DFT (r2SCAN) gives interstitial H in amorphous In-W oxide (In:W = 5:1) (charge -1, as a hydroxyl whose O is bonded to In at 2.19 Å, In at 2.27 Å, In at 2.32 Å, with the next O 1.67 Å from H) (remark: a learned potential made the glass; this method's wavenumbers just missed their lab check) a calculated harmonic O-H stretch frequency of 3350 cm^-1, a r(O–H) of 0.983 Å and a net Bader charge of H of 0.63 e. DFT (r2SCAN) predicts that H interstitial in amorphous In-Hf-Zn-O (In:Hf:Zn = 3:1:2) (charge: +1, species: hydroxyl, metal neighbors of O: In 2.12 Å, Zn 2.27 Å, Hf 2.33 Å, H to next O: 1.58 Å) (remark: a learned potential made the glass; this method's wavenumbers just missed their lab check) has a calculated harmonic O-H stretch frequency of 2814 cm^-1, a r(O–H) of 1.010 Å and a net Bader charge of H of 0.61 e. DFT (r2SCAN) gives H interstitial in amorphous In-Al-Zn-O (In:Al:Zn = 3:1:2) (charge state q = +1, hydroxyl with r(O–Zn) = 2.00 Å, r(O–In) = 2.27, 2.37 Å and r(H···O) = 2.04 Å to the next O) (remark: a learned potential made the glass; this method's wavenumbers just missed their lab check) a calculated harmonic O-H stretch frequency of 3496 cm^-1, a r(O–H) of 0.978 Å and a net Bader charge of H of 0.59 e. DFT (r2SCAN) gives interstitial H in amorphous In-Ga-Mg oxide (In:Ga:Mg = 1:1:1) (charge -1, as a hydroxyl whose O is bonded to Mg at 1.96 Å, In at 2.08 Å, with the next O 1.78 Å from H) (remark: a learned potential made the glass; this method's wavenumbers just missed their lab check) a calculated harmonic O-H stretch frequency of 3288 cm^-1, a r(O–H) of 0.986 Å and a net Bader charge of H of 0.59 e. DFT (r2SCAN) gives H at an interstitial site in amorphous In-W oxide (In:W = 14:1 at. ratio) (charge -1, hydroxyl O bonded to In at 2.12, 2.21 and 2.34 Å, next O at 1.63 Å from H) (remark: a learned potential made the glass; this method's wavenumbers just missed their lab check) a calculated harmonic O-H stretch frequency of 2822 cm^-1, a r(O–H) of 1.011 Å and a net Bader charge of H of 0.62 e. DFT (r2SCAN) predicts that interstitial H in amorphous In-Mg-Zn oxide (In:Mg:Zn = 3:1:2) (charge -1, as a hydroxyl whose O is bonded to In at 2.26 Å, In at 2.30 Å, In at 2.39 Å, with the next O 2.34 Å from H) (remark: a learned potential made the glass; this method's wavenumbers just missed their lab check) has a calculated harmonic O-H stretch frequency of 3641 cm^-1, a r(O–H) of 0.971 Å and a net Bader charge of H of 0.56 e. DFT (r2SCAN) gives H at an interstitial site in amorphous Sn-Zn oxide (Sn:Zn = 1:1 at. ratio) (charge state -1, present as –OH, cation shell of O: Zn (2.02 Å), Sn (2.16 Å), Zn (2.33 Å), second O neighbor of H at 1.73 Å) (remark: a learned potential made the glass; this method's wavenumbers just missed their lab check) a calculated harmonic O-H stretch frequency of 3285 cm^-1, a r(O–H) of 0.986 Å and a net Bader charge of H of 0.63 e. DFT (r2SCAN) predicts that H at an interstitial site in amorphous In-Si oxide (In:Si = 14:1 at. ratio) (charge +1, hydroxyl O bonded to In at 2.17, 2.20 and 2.38 Å, next O at 1.83 Å from H) (remark: a learned potential made the glass; this method's wavenumbers just missed their lab check) has a calculated harmonic O-H stretch frequency of 3368 cm^-1, a r(O–H) of 0.983 Å and a net Bader charge of H of 0.61 e.